Simulation summary

We ran GGA-PBEsol on Cd substituting for Sc in MgY2ScC [P4/mmm] (1 in 6) and found that its density of electronic states g(E) within roughly 0.4 eV on either side of the Fermi level is 0.852 states/eV per atom. When a Sn_Ga center (site 2 of 3) in Ga₃Al₃As₂Sb₄ [P3m1] (1 in every 12 substituted) is calculated with r²SCAN, the lattice parameter a is 4.258 angstrom, the lattice parameter c is 21.02 angstrom, the mean distance between the dopant and its 4 nearest neighbours is 2.754 angstrom and the volumetric strain based on volume per atom is 1.131 %. We ran HISS on a Si_Al center in CoPtNi₂Al₄ [I4/mmm] (1 in every 16 substituted) and found that its density of electronic states g(E) within roughly 0.4 eV on either side of the Fermi level is 0.148 states/eV per atom, its spin polarization near the Fermi level is 21.39 %, its total spin moment per cell is 8.67 Bohr magnetons and its highest spin magnetic moment among all atomic sites is 1.671 Bohr magnetons. When Ga substituting for Al (5-fold site) in Ca2Pt4Al3Si [P-4m2] (1 in 12) is calculated with BEEF-vdW (remark: doubtful: it includes the strain energy of another functional's geometry), the substitutional energy is 0.3 eV. We ran mBEEF on a Bi_In center in Pd₃In [Pm3̄m] (1 in every 8 substituted) (remark: doubtful: it includes the strain energy of another functional's geometry) and found that its substitutional energy is 0.5 eV. When a V_Cd⁰ center (site 1 of 2) in Cd₂Zn₃S₅ [Cm] (30-atom host supercell) is calculated with DFT-LDA (remark: doubtful), the total spin moment per cell is 0.477 Bohr magnetons and the highest spin magnetic moment among all atomic sites is 0.144 Bohr magnetons. When an As_Sb⁰ center (site 1 of 5) in In₂Al₄AsSb₅ [P1] (pure-element reservoirs, 24-atom supercell) is calculated with r²SCAN, the formation enthalpy is -0.4 eV. We ran mBEEF on Ir substituting for Ge in GeS2 [I-42d] (1 in 10) and found that its total spin moment per cell is 1 Bohr magnetons and its highest spin magnetic moment among all atomic sites is 0.474 Bohr magnetons. We ran r²SCAN on CsCl-type RhIn [Pm3̄m] and found that its density of electronic states g(E) within roughly 0.4 eV on either side of the Fermi level is 0.486 states/eV per atom. When a (100)-oriented surface of PdZn₃ [I4/mmm] (5.7 Å thick film) is calculated with PET-MAD-S 1.6 (machine-learned potential), the E_surf is 1.3 J/m². We ran HSE06+BSE on MgCN₂ [I4̄2d] and found that its Eb^exc of the direct-exciton ground state is 1.410 eV, its energy of the first bright exciton is 4.478 eV and its n_BSE(589 nm) is 1.776. When a Cᵢ⁰ center in Ti₄TaC₄ [I4/m] (36-atom host supercell) is calculated with HSE, the density of electronic states g(E) within roughly 0.4 eV on either side of the Fermi level is 0.225 states/eV per atom.